Calculated properties

CdHgTe₂ in P4̄m2, No. 115, -1% uniaxial deformation along [100] by Stillinger-Weber (force field) → strain-induced change in total energy 0.504 meV atom⁻¹, uniaxial stress (tension positive) -0.477 GPa
In₂AsSb in R3̄m, No. 166, +2% biaxial (101̄0) strain at constant perpendicular cell length by PET-OMAD-S (machine-learned potential) → strain-induced change in total energy 7.414 meV atom⁻¹, mean in-plane stress σ∥ (positive = tensile) 2.283 GPa
FeMoAs₂ in Pmn2₁, No. 31, -4.5% biaxial (100) strain at constant perpendicular cell length by PET-OMat-S (machine-learned potential) → strain-induced change in total energy 71.28 meV atom⁻¹, mean in-plane stress σ∥ (positive = tensile) -18.30 GPa
silica in I4/mmm, No. 139, -2% uniaxial deformation along [100] by PBEsol → strain-induced change in total energy 0.010 meV atom⁻¹, uniaxial stress (tension positive) -0.120 GPa